Relaxed structures from a DFT study of these cases:
- (cyclopentadienyl)trimethoxohafnium adsorbed on a full inhibitor layer of acetic acid (bound by AcOH → C2H3O2* + ½ H2; 6.7 per nm²) on bare Cu(111)
- the reaction HfCp(OMe)3 → Hf(C5H5)(OMe)2* + OMe* (HfCp(OMe)3 = (cyclopentadienyl)trimethoxohafnium) at a full inhibitor layer of acetic acid (bound by AcOH → C2H3O2* + ½ H2; 6.7 per nm²) on bare Cu(111)
- the reaction [C2H3O2]* + HfCp(OMe)3 → OMe* + [C2H3O2]Hf(C5H5)(OMe)2* (HfCp(OMe)3 = (cyclopentadienyl)trimethoxohafnium) at a full inhibitor layer of acetic acid (bound by AcOH → C2H3O2* + ½ H2; 6.7 per nm²) on bare Cu(111)
- (cyclopentadienyl)trimethoxohafnium adsorbed on a full inhibitor layer of acetic acid (bound by AcOH → C2H3O2* + ½ H2; 6.7 per nm²), less one molecule per cell, on bare Cu(111)
- the reaction HfCp(OMe)3 → Hf(C5H5)(OMe)2* + OMe* (HfCp(OMe)3 = (cyclopentadienyl)trimethoxohafnium) at a full inhibitor layer of acetic acid (bound by AcOH → C2H3O2* + ½ H2; 6.7 per nm²), less one molecule per cell, on bare Cu(111)
- the reaction [C2H3O2]* + HfCp(OMe)3 → OMe* + [C2H3O2]Hf(C5H5)(OMe)2* (HfCp(OMe)3 = (cyclopentadienyl)trimethoxohafnium) at a full inhibitor layer of acetic acid (bound by AcOH → C2H3O2* + ½ H2; 6.7 per nm²), less one molecule per cell, on bare Cu(111)

They can include metastable forms and reference structures, such as a clean host or a free molecule. Learned potentials proposed many of the starting structures, and made any amorphous part.

A slab (C28Cu108H44HfO23), relaxed in r2SCAN+rVV10 with the first 54 atoms held:
204
Lattice="13.0813 0 0 -6.5407 11.3288 0 0 0 30" pbc="T T F"
Cu 2.907 0 6
Cu 7.267 0 6
Cu 11.628 0 6
Cu 0.727 1.259 6
Cu 5.087 1.259 6
Cu 9.448 1.259 6
Cu -1.454 2.518 6
Cu 2.907 2.518 6
Cu 7.267 2.518 6
Cu 0.727 3.776 6
Cu 5.087 3.776 6
Cu 9.448 3.776 6
Cu -1.454 5.035 6
Cu 2.907 5.035 6
Cu 7.267 5.035 6
Cu -3.634 6.294 6
Cu 0.727 6.294 6
Cu 5.087 6.294 6
Cu -1.454 7.553 6
Cu 2.907 7.553 6
Cu 7.267 7.553 6
Cu -3.634 8.811 6
Cu 0.727 8.811 6
Cu 5.087 8.811 6
Cu -5.814 10.07 6
Cu -1.453 10.07 6
Cu 2.907 10.07 6
Cu 1.454 0 8.056
Cu 5.814 0 8.056
Cu 10.174 0 8.056
Cu -0.727 1.259 8.056
Cu 3.634 1.259 8.056
Cu 7.994 1.259 8.056
Cu 1.454 2.518 8.056
Cu 5.814 2.518 8.056
Cu 10.174 2.518 8.056
Cu -0.727 3.776 8.056
Cu 3.634 3.776 8.056
Cu 7.994 3.776 8.056
Cu -2.907 5.035 8.056
Cu 1.454 5.035 8.056
Cu 5.814 5.035 8.056
Cu -0.727 6.294 8.056
Cu 3.634 6.294 8.056
Cu 7.994 6.294 8.056
Cu -2.907 7.553 8.056
Cu 1.454 7.553 8.056
Cu 5.814 7.553 8.056
Cu -5.087 8.811 8.056
Cu -0.727 8.811 8.056
Cu 3.634 8.811 8.056
Cu -2.907 10.07 8.056
Cu 1.454 10.07 8.056
Cu 5.814 10.07 8.056
Cu 6.514 1.24 10.062
Cu 10.899 1.241 10.144
Cu 4.341 2.486 10.136
Cu 8.736 2.498 10.083
Cu 2.157 3.733 10.086
Cu 6.54 3.751 10.067
Cu 10.895 3.755 10.147
Cu -0.019 4.999 10.123
Cu 4.357 5.015 10.073
Cu 8.693 5.004 10.085
Cu -2.181 6.27 10.07
Cu 2.158 6.288 10.088
Cu 6.518 6.284 10.12
Cu -0.006 7.537 10.055
Cu 4.349 7.54 10.136
Cu 8.694 7.56 10.082
Cu -2.209 8.805 10.134
Cu 2.194 8.801 10.084
Cu 6.531 8.796 10.148
Cu -0.025 10.047 10.057
Cu -2.201 11.31 10.126
Cu 2.199 11.313 10.097
Cu 2.169 1.243 10.151
Cu -0.005 2.489 10.166
Cu -4.383 10.049 10.167
Cu 4.361 10.061 10.154
Cu 6.536 11.309 10.181
Cu 7.266 2.448 12.038
Cu 2.894 5.029 12.015
Cu 9.439 6.26 11.999
Cu 0.722 8.817 12.03
Cu 0.71 11.293 12.016
Cu 5.113 3.744 12.078
Cu 9.401 3.786 12.149
Cu 7.244 4.983 12.124
Cu 0.709 6.293 12.099
Cu -1.444 7.531 12.067
Cu 0.757 1.243 12.223
Cu 5.114 1.235 12.175
Cu 9.404 1.256 12.156
Cu 2.94 2.55 12.191
Cu 11.62 2.518 12.18
Cu 0.727 3.792 12.17
Cu -1.516 5.02 12.18
Cu 5.014 6.27 12.157
Cu 2.846 7.521 12.152
Cu 7.265 7.475 12.153
Cu -3.62 8.744 12.211
Cu 5.062 8.78 12.16
Cu -1.428 10.034 12.153
Cu 7.257 10.015 12.231
Cu 2.856 10.053 12.167
Cu -3.613 11.288 12.15
Cu 5.046 11.326 12.21
O -0.312 7.147 13.75
O 6.169 4.149 13.809
O 8.598 1.619 13.972
O 7.698 6.907 14.033
O -0.903 10.165 14.044
O 2.957 0.031 14.084
O 5.604 1.086 14.087
O 11.586 2.448 14.123
O 3.121 3.233 14.102
O 9.028 3.816 14.103
O 1.14 4.29 14.053
O 4.867 5.938 14.126
O 2.525 7.606 14.093
O -3.443 8.038 14.095
O 5.159 8.735 14.094
O 2.365 9.848 14.068
O 11.425 0.211 14.155
O 1.075 1.247 14.172
O -1.59 5.363 14.168
O 7.155 9.748 14.19
C -0.876 6.309 14.549
C 8.713 2.713 14.613
C 2.181 3.884 14.642
C 5.548 4.989 14.558
C 8.767 7.281 14.605
C -0.799 11.283 14.632
C 2.062 0.666 14.699
C 11.531 1.337 14.711
C 2.449 8.73 14.655
C 6.155 9.189 14.712
H 9.333 5.675 15.813
C 5.673 4.78 16.033
C -0.613 6.539 16.004
C 9.021 6.711 15.972
C 8.413 2.652 16.084
C 2.314 4.253 16.096
H 2.662 5.29 16.132
C -0.409 11.252 16.081
H 0.683 11.302 16.108
C 2.198 0.723 16.193
C 11.602 1.344 16.216
H 7.331 2.569 16.193
H 0.465 6.486 16.16
C 2.417 8.756 16.16
C 6.134 9.033 16.21
H 5.353 3.765 16.276
H 6.724 4.873 16.306
H -0.931 7.552 16.258
H 3.246 0.834 16.471
H -0.494 0.97 16.501
H 8.852 1.757 16.519
H -3.27 7.25 16.484
H 5.733 8.051 16.464
H 1.375 8.783 16.485
H 2.908 9.656 16.526
H -0.724 10.322 16.548
H 10.856 0.665 16.63
H 5.729 0.777 16.626
H 1.605 1.534 16.609
H 11.469 2.35 16.609
H 8.769 3.542 16.599
H 3.033 3.615 16.605
H 1.337 4.205 16.576
H 5.079 5.508 16.581
H -1.124 5.804 16.621
H 8.105 6.714 16.561
H 2.895 7.865 16.565
H 7.13 9.16 16.631
H 5.467 9.79 16.628
H -4.699 11.101 16.596
H -2.899 9.549 16.834
C -2.97 9.386 17.917
H -2.329 8.536 18.18
H -4.007 9.11 18.153
H 6.079 3.681 18.634
O -2.579 10.521 18.62
H 0.917 0.023 18.791
O 4.713 2.154 18.806
H 1.563 2.629 18.779
H 4.403 4.194 18.91
C 5.154 3.435 19.167
C 1.336 0.578 19.617
C 1.671 1.95 19.612
Hf 3.854 0.705 19.795
H 5.361 3.508 20.243
C 1.67 0.05 20.889
C 2.214 2.273 20.88
O 5.109 0.353 21.207
H 2.577 3.244 21.185
H -4.992 10.352 21.201
C 2.206 1.1 21.669
C 5.61 0.145 22.487
H 6.522 0.732 22.641
H -0.684 10.417 22.64
H 2.569 1.015 22.682
H 4.883 0.439 23.254

A slab (C28Cu108H44HfO23), relaxed in r2SCAN+rVV10 with the first 54 atoms held:
204
Lattice="13.0813 0 0 -6.5407 11.3288 0 0 0 30" pbc="T T F"
Cu 2.907 0 6
Cu 7.267 0 6
Cu 11.628 0 6
Cu 0.727 1.259 6
Cu 5.087 1.259 6
Cu 9.448 1.259 6
Cu -1.454 2.518 6
Cu 2.907 2.518 6
Cu 7.267 2.518 6
Cu 0.727 3.776 6
Cu 5.087 3.776 6
Cu 9.448 3.776 6
Cu -1.454 5.035 6
Cu 2.907 5.035 6
Cu 7.267 5.035 6
Cu -3.634 6.294 6
Cu 0.727 6.294 6
Cu 5.087 6.294 6
Cu -1.454 7.553 6
Cu 2.907 7.553 6
Cu 7.267 7.553 6
Cu -3.634 8.811 6
Cu 0.727 8.811 6
Cu 5.087 8.811 6
Cu -5.814 10.07 6
Cu -1.453 10.07 6
Cu 2.907 10.07 6
Cu 1.454 0 8.056
Cu 5.814 0 8.056
Cu 10.174 0 8.056
Cu -0.727 1.259 8.056
Cu 3.634 1.259 8.056
Cu 7.994 1.259 8.056
Cu 1.454 2.518 8.056
Cu 5.814 2.518 8.056
Cu 10.174 2.518 8.056
Cu -0.727 3.776 8.056
Cu 3.634 3.776 8.056
Cu 7.994 3.776 8.056
Cu -2.907 5.035 8.056
Cu 1.454 5.035 8.056
Cu 5.814 5.035 8.056
Cu -0.727 6.294 8.056
Cu 3.634 6.294 8.056
Cu 7.994 6.294 8.056
Cu -2.907 7.553 8.056
Cu 1.454 7.553 8.056
Cu 5.814 7.553 8.056
Cu -5.087 8.811 8.056
Cu -0.727 8.811 8.056
Cu 3.634 8.811 8.056
Cu -2.907 10.07 8.056
Cu 1.454 10.07 8.056
Cu 5.814 10.07 8.056
Cu -0.006 7.533 10.047
Cu -0.014 10.044 10.046
Cu 6.52 1.234 10.082
Cu 10.902 1.239 10.135
Cu 4.343 2.499 10.132
Cu 8.735 2.501 10.08
Cu 2.158 3.74 10.081
Cu 6.545 3.741 10.077
Cu 10.898 3.757 10.143
Cu -0.02 5.003 10.119
Cu 4.363 5.02 10.072
Cu 8.693 5.007 10.081
Cu -2.184 6.269 10.069
Cu 2.161 6.29 10.086
Cu 6.52 6.283 10.118
Cu 4.352 7.544 10.138
Cu 8.696 7.561 10.076
Cu -2.21 8.805 10.116
Cu 2.2 8.802 10.083
Cu 6.532 8.799 10.144
Cu -2.202 11.326 10.108
Cu 2.181 11.309 10.111
Cu 2.168 1.25 10.152
Cu 0 2.489 10.161
Cu -4.382 10.052 10.16
Cu 4.362 10.066 10.158
Cu 6.538 11.314 10.188
Cu 2.903 5.035 12.011
Cu 9.437 6.268 11.999
Cu 0.731 8.784 12.012
Cu 9.424 1.244 12.125
Cu 7.283 2.433 12.064
Cu 5.118 3.763 12.083
Cu 9.416 3.8 12.137
Cu 7.25 4.986 12.117
Cu 0.71 6.289 12.099
Cu -1.447 7.542 12.055
Cu 7.275 7.489 12.143
Cu -1.455 10.044 12.09
Cu -3.608 11.3 12.142
Cu 0.694 11.251 12.06
Cu 11.594 0.007 12.228
Cu 0.767 1.248 12.24
Cu 5.088 1.281 12.171
Cu 11.622 2.521 12.166
Cu 2.93 2.565 12.189
Cu 0.722 3.794 12.158
Cu -1.512 5.036 12.184
Cu 5.025 6.28 12.162
Cu 2.854 7.518 12.153
Cu -3.61 8.756 12.203
Cu 5.074 8.786 12.162
Cu 2.869 10.046 12.173
Cu 7.262 10.023 12.223
O 6.204 4.177 13.816
O -0.331 7.212 13.753
O -0.425 10.463 13.784
O 8.374 1.738 13.851
O 1.117 4.302 14.038
O 7.771 6.904 14.009
O 11.601 2.479 14.108
O 3.118 3.285 14.092
O 9.071 3.849 14.121
O 4.904 5.966 14.143
O 2.534 7.608 14.093
O -3.414 8.104 14.114
O 5.18 8.74 14.101
O 2.483 9.856 14.097
O -3.552 11.309 14.081
O 11.432 0.245 14.189
O 1.128 1.227 14.195
O 5.462 1.241 14.168
O -1.586 5.412 14.173
O 7.175 9.752 14.18
C 5.88 0.134 14.559
C 8.658 2.762 14.572
C 2.179 3.947 14.621
C 5.6 5.026 14.569
C -0.877 6.362 14.553
C 8.814 7.317 14.605
C 2.101 0.613 14.71
C 11.55 1.38 14.721
C 2.526 8.731 14.668
C 6.179 9.196 14.712
H 9.352 5.715 15.834
C 8.441 2.593 16.045
C 2.341 4.407 16.043
C 5.767 4.833 16.045
H 2.65 5.456 15.996
C -0.603 6.588 16.007
C 9.048 6.756 15.979
C -0.347 11.222 16.002
H 0.478 6.567 16.149
H 0.725 11.027 16.077
C 2.219 0.631 16.21
C 11.652 1.437 16.224
H 7.365 2.532 16.217
C 2.539 8.737 16.174
C 6.172 9.062 16.212
H 5.454 3.82 16.298
H 6.826 4.926 16.286
H -0.949 7.587 16.281
H -0.871 10.33 16.348
H 8.874 1.647 16.365
H 3.229 0.37 16.519
H -0.396 1.206 16.485
H -3.25 7.294 16.5
H 5.66 8.145 16.5
H 1.51 8.797 16.539
H 3.081 9.612 16.531
H 5.93 0.745 16.623
H 1.936 1.609 16.6
H 11.414 2.435 16.586
H 8.865 3.421 16.609
H 3.1 3.838 16.57
H 1.386 4.353 16.564
H 5.185 5.56 16.607
H -1.082 5.832 16.624
H 8.123 6.773 16.555
H 2.996 7.826 16.556
H 7.188 9.078 16.606
H 5.621 9.909 16.627
H -5.01 11.214 16.614
H 11.006 0.69 16.685
H -2.84 9.413 17.1
H 4.405 2.141 17.411
H 2.234 11.265 18.123
C -2.945 9.35 18.191
H -4.01 9.471 18.43
C 4.45 2.271 18.481
H -2.637 8.347 18.511
H 6.495 3.089 18.812
O -2.176 10.317 18.824
H 8.625 1.516 18.919
C 8.463 0.438 19.047
H 2.453 1.531 19.138
C 5.546 2.775 19.221
O 7.134 0.154 19.327
C 3.413 1.954 19.395
Hf 5.287 0.334 19.835
H 9.112 0.088 19.859
C 5.195 2.756 20.59
C 3.874 2.253 20.695
H 5.827 3.056 21.414
H 3.325 2.101 21.613
O -1.295 11.021 21.65
C -1.504 11.084 23.022
H 4.559 0.701 23.313
H -2.152 10.262 23.349
H -0.554 11.003 23.562

A slab (C20Cu108H30O20), relaxed in r2SCAN+rVV10 with the first 54 atoms held:
178
Lattice="13.0813 0 0 -6.5407 11.3288 0 0 0 25" pbc="T T F"
Cu 2.907 0 6
Cu 7.267 0 6
Cu 11.628 0 6
Cu 0.727 1.259 6
Cu 5.087 1.259 6
Cu 9.448 1.259 6
Cu -1.454 2.518 6
Cu 2.907 2.518 6
Cu 7.267 2.518 6
Cu 0.727 3.776 6
Cu 5.087 3.776 6
Cu 9.448 3.776 6
Cu -1.454 5.035 6
Cu 2.907 5.035 6
Cu 7.267 5.035 6
Cu -3.634 6.294 6
Cu 0.727 6.294 6
Cu 5.087 6.294 6
Cu -1.454 7.553 6
Cu 2.907 7.553 6
Cu 7.267 7.553 6
Cu -3.634 8.811 6
Cu 0.727 8.811 6
Cu 5.087 8.811 6
Cu -5.814 10.07 6
Cu -1.453 10.07 6
Cu 2.907 10.07 6
Cu 1.454 0 8.056
Cu 5.814 0 8.056
Cu 10.174 0 8.056
Cu -0.727 1.259 8.056
Cu 3.634 1.259 8.056
Cu 7.994 1.259 8.056
Cu 1.454 2.518 8.056
Cu 5.814 2.518 8.056
Cu 10.174 2.518 8.056
Cu -0.727 3.776 8.056
Cu 3.634 3.776 8.056
Cu 7.994 3.776 8.056
Cu -2.907 5.035 8.056
Cu 1.454 5.035 8.056
Cu 5.814 5.035 8.056
Cu -0.727 6.294 8.056
Cu 3.634 6.294 8.056
Cu 7.994 6.294 8.056
Cu -2.907 7.553 8.056
Cu 1.454 7.553 8.056
Cu 5.814 7.553 8.056
Cu -5.087 8.811 8.056
Cu -0.727 8.811 8.056
Cu 3.634 8.811 8.056
Cu -2.907 10.07 8.056
Cu 1.454 10.07 8.056
Cu 5.814 10.07 8.056
Cu -2.196 11.311 10.05
Cu 8.729 0.003 10.128
Cu 2.159 1.241 10.128
Cu 6.55 1.271 10.061
Cu 4.349 2.513 10.1
Cu 8.704 2.5 10.148
Cu 2.159 3.733 10.084
Cu 6.538 3.779 10.125
Cu -0.011 4.998 10.115
Cu 4.322 5.014 10.077
Cu 8.72 5.02 10.135
Cu -2.17 6.257 10.128
Cu 2.152 6.277 10.092
Cu 6.531 6.285 10.102
Cu 4.345 7.536 10.108
Cu 8.713 7.528 10.088
Cu -0.014 7.561 10.101
Cu -2.182 8.775 10.089
Cu 2.189 8.791 10.083
Cu 6.514 8.804 10.09
Cu -4.377 10.041 10.097
Cu 0.011 10.068 10.069
Cu 4.356 10.056 10.144
Cu 10.879 1.245 10.163
Cu -0.008 2.474 10.176
Cu 10.902 3.738 10.157
Cu 6.528 11.314 10.162
Cu 5.072 1.234 12.021
Cu -1.433 10.034 12.043
Cu 7.253 0.046 12.067
Cu 2.949 2.466 12.136
Cu 5.04 3.791 12.123
Cu 9.426 3.759 12.145
Cu 2.81 5.005 12.079
Cu 5.029 6.247 12.08
Cu 0.68 6.321 12.08
Cu 9.44 6.254 12.132
Cu 2.874 7.482 12.123
Cu 7.259 7.551 12.09
Cu -3.599 8.818 12.096
Cu 0.742 8.863 12.099
Cu 7.26 10.007 12.138
Cu 2.884 10.059 12.134
Cu -3.593 11.264 12.076
Cu 9.391 1.259 12.247
Cu 11.661 2.445 12.223
Cu 7.178 2.568 12.186
Cu 0.742 3.714 12.155
Cu -1.451 4.969 12.182
Cu 7.262 5.081 12.171
Cu -1.406 7.576 12.187
Cu 5.039 8.732 12.155
Cu 5.058 11.258 12.192
Cu 0.783 1.168 12.273
O -3.036 7.54 13.577
O 6.037 0.32 13.689
O 1.797 9.498 13.821
O 1.742 4.401 13.881
O 4.811 5.146 13.851
O -0.016 6.936 13.89
O 7.408 8.874 13.908
O -3.401 11.142 13.998
O 3.205 2.728 14.128
O 9.28 3.728 14.065
O 7.007 5.409 14.146
O 2.723 7.481 14.123
O 5.22 8.487 14.137
O 5.027 11.313 14.149
O 1.149 0.804 14.24
O 9.072 1.499 14.228
O -1.245 2.215 14.163
O 6.438 2.449 14.212
O -1.214 5.07 14.157
C 6.179 1.272 14.543
C 2.468 3.625 14.595
C 5.843 5.298 14.59
C -0.53 6.013 14.611
C 2.276 8.556 14.562
C 6.348 8.729 14.614
C 2.201 0.282 14.697
C 11.726 1.095 14.729
C 9.102 2.665 14.716
C -2.967 7.745 14.902
H 8.409 6.56 15.371
O -2.372 8.686 15.379
H -3.175 5.712 15.482
C -3.642 6.674 15.704
C 6.045 0.861 15.974
C 2.28 8.84 16.033
H 5.283 0.088 16.057
C 2.388 3.821 16.079
C 5.608 5.345 16.07
C -0.306 6.126 16.091
C 6.502 8.842 16.101
C 2.403 0.221 16.186
C 11.743 1.07 16.233
C 8.901 2.854 16.197
H 2.876 9.742 16.198
H 6.999 0.412 16.262
H 8.038 3.509 16.333
H 2.547 4.874 16.308
H 4.805 6.052 16.283
H 0.761 6.252 16.27
H 6.943 9.811 16.33
H 3.204 0.916 16.439
H 1.379 3.556 16.402
H 5.279 4.355 16.39
H 1.258 9.048 16.357
H -0.809 7.025 16.452
H 7.202 8.086 16.458
H -3.8 10.551 16.463
H 12.434 0.304 16.578
H 10.748 0.795 16.585
H 5.842 1.713 16.62
H -1.063 2.041 16.637
H 3.114 3.203 16.6
H 9.773 3.363 16.61
H -0.682 5.248 16.61
H 6.515 5.617 16.606
H 2.696 8.007 16.595
H 5.541 8.738 16.6
H 1.506 0.51 16.731
H 8.738 1.913 16.714
H -3.581 6.903 16.767

A slab (C28Cu108H44HfO23), relaxed in r2SCAN+rVV10 with the first 54 atoms held:
204
Lattice="13.0813 0 0 -6.5407 11.3288 0 0 0 30" pbc="T T F"
Cu 2.907 0 6
Cu 7.267 0 6
Cu 11.628 0 6
Cu 0.727 1.259 6
Cu 5.087 1.259 6
Cu 9.448 1.259 6
Cu -1.454 2.518 6
Cu 2.907 2.518 6
Cu 7.267 2.518 6
Cu 0.727 3.776 6
Cu 5.087 3.776 6
Cu 9.448 3.776 6
Cu -1.454 5.035 6
Cu 2.907 5.035 6
Cu 7.267 5.035 6
Cu -3.634 6.294 6
Cu 0.727 6.294 6
Cu 5.087 6.294 6
Cu -1.454 7.553 6
Cu 2.907 7.553 6
Cu 7.267 7.553 6
Cu -3.634 8.811 6
Cu 0.727 8.811 6
Cu 5.087 8.811 6
Cu -5.814 10.07 6
Cu -1.453 10.07 6
Cu 2.907 10.07 6
Cu 1.454 0 8.056
Cu 5.814 0 8.056
Cu 10.174 0 8.056
Cu -0.727 1.259 8.056
Cu 3.634 1.259 8.056
Cu 7.994 1.259 8.056
Cu 1.454 2.518 8.056
Cu 5.814 2.518 8.056
Cu 10.174 2.518 8.056
Cu -0.727 3.776 8.056
Cu 3.634 3.776 8.056
Cu 7.994 3.776 8.056
Cu -2.907 5.035 8.056
Cu 1.454 5.035 8.056
Cu 5.814 5.035 8.056
Cu -0.727 6.294 8.056
Cu 3.634 6.294 8.056
Cu 7.994 6.294 8.056
Cu -2.907 7.553 8.056
Cu 1.454 7.553 8.056
Cu 5.814 7.553 8.056
Cu -5.087 8.811 8.056
Cu -0.727 8.811 8.056
Cu 3.634 8.811 8.056
Cu -2.907 10.07 8.056
Cu 1.454 10.07 8.056
Cu 5.814 10.07 8.056
Cu 2.167 1.231 10.13
Cu 6.561 1.269 10.056
Cu 4.35 2.501 10.071
Cu 8.719 2.51 10.133
Cu 2.157 3.731 10.087
Cu 6.539 3.788 10.091
Cu -0.009 4.986 10.098
Cu 4.319 5.014 10.069
Cu 8.725 5.03 10.141
Cu 2.172 6.286 10.078
Cu 6.508 6.284 10.068
Cu -0.023 7.548 10.08
Cu 8.717 7.528 10.098
Cu 4.341 7.552 10.122
Cu -2.197 8.777 10.109
Cu 2.176 8.809 10.097
Cu 6.514 8.813 10.092
Cu -4.376 10.039 10.129
Cu 0.002 10.078 10.074
Cu 4.357 10.057 10.144
Cu -2.196 11.291 10.074
Cu 2.191 11.323 10.143
Cu 10.887 1.246 10.16
Cu -0.009 2.477 10.188
Cu 10.907 3.742 10.164
Cu -2.175 6.272 10.166
Cu 6.545 11.312 10.157
Cu 5.08 1.227 11.999
Cu 0.687 6.296 12.036
Cu 7.243 7.52 12.033
Cu 7.248 0.044 12.096
Cu 2.962 2.474 12.117
Cu 7.211 2.604 12.118
Cu 5.051 3.778 12.069
Cu 2.813 5.016 12.075
Cu 7.249 5.096 12.123
Cu 4.987 6.236 12.076
Cu 2.841 7.514 12.137
Cu 0.766 8.823 12.071
Cu -1.48 10.05 12.081
Cu -3.6 11.261 12.127
Cu 5.087 11.285 12.147
Cu 0.795 1.209 12.248
Cu 9.39 1.274 12.213
Cu 0.747 3.734 12.183
Cu 9.449 3.796 12.153
Cu -1.436 5.032 12.183
Cu -3.626 6.302 12.206
Cu -1.439 7.516 12.22
Cu 5.079 8.731 12.181
Cu -3.634 8.764 12.168
Cu 7.273 9.99 12.171
Cu 2.885 10.063 12.167
Cu -1.425 2.473 12.257
O -0.595 8.946 13.475
O 5.967 0.673 13.746
O 1.93 4.446 13.907
O 4.747 5.461 13.945
O 6.961 5.657 14.018
O -3.426 7.455 14.007
O 3.436 2.803 14.061
O 6.482 2.813 14.093
O 9.292 3.683 14.075
O -0.838 5.025 14.052
O 2.605 7.58 14.087
O 5.409 8.406 14.13
O 7.382 9.466 14.086
O 2.707 9.823 14.094
O -3.456 11.233 14.078
O 5.12 11.273 14.075
O 1.182 1.088 14.208
O 8.99 1.463 14.169
O 11.708 2.179 14.223
C 6.116 1.691 14.507
C 2.731 3.71 14.572
C 5.835 5.545 14.576
C 2.133 0.433 14.715
C 11.667 1.023 14.721
C 9.062 2.611 14.692
C 2.738 8.696 14.661
C 6.436 8.884 14.683
C -0.341 9.363 14.808
H 0.403 10.159 14.821
H -1.273 9.717 15.245
C -0.713 5.347 15.251
H 8.378 5.647 15.293
C -3.347 7.281 15.258
H 0.064 8.509 15.365
O -0.874 6.541 15.656
H -0.039 3.397 15.777
H 9.993 5.263 15.777
C 5.8 1.465 15.95
C 9.218 6.02 15.863
H 4.746 1.194 15.998
C 2.801 3.916 16.054
C 5.781 5.476 16.075
O -2.838 8.141 16.051
C 2.153 0.276 16.212
C 11.548 0.87 16.214
C 8.847 2.734 16.18
C 2.921 8.704 16.152
C 6.586 8.727 16.174
H 6.38 0.62 16.319
C -0.423 4.286 16.267
H 5.82 4.421 16.349
H 2.56 4.949 16.302
H 10.507 0.623 16.428
H 8.089 3.494 16.363
H 3.782 3.635 16.427
H 4.846 5.894 16.44
H 7.484 8.141 16.38
H 3.64 9.477 16.419
H 12.151 0.029 16.546
H 2.062 3.266 16.523
H 6.633 5.973 16.528
H 3.246 7.726 16.5
H -4.12 10.576 16.451
H 1.193 0.543 16.647
H 2.911 0.933 16.642
H 8.549 1.786 16.62
H 5.992 2.343 16.561
H 9.77 3.076 16.65
H 5.717 8.253 16.618
H 1.966 8.932 16.628
H 6.75 9.704 16.623
H 11.825 1.773 16.752
H -1.369 4.041 16.757
H 9.001 6.16 16.92
H 0.24 4.686 17.032
H -1.908 10.616 17.068
Hf -1.249 7.587 17.487
O 0.612 7.007 17.811
C -1.711 10.024 17.944
H 0.504 10.157 18.172
O -2.098 6.084 18.342
H 2.495 6.381 18.326
H -3.739 9.278 18.476
C -0.446 9.77 18.516
C 1.663 6.983 18.716
C -2.682 9.316 18.69
H 2.056 7.99 18.919
H 10.389 4.362 19.272
H -0.96 4.737 19.408
C -1.966 5.175 19.388
C -0.642 8.914 19.63
H 1.362 6.544 19.677
C -2.017 8.646 19.738
H 0.131 8.524 20.272
H -2.148 5.654 20.36
H -2.48 8 20.468
